Computed values

In3La(111) surface (Pm-3m, cubic), slab thickness = 5.4 Å
functional: DFT (PBEsol)
average DOS within approximately ±0.2 eV of the Fermi level: 0.528 states/eV per atom

half-Heusler SnAuY(110) surface, slab thickness = 7.0 Å
functional: HSE06 hybrid DFT
vacuum work function: 3.96 eV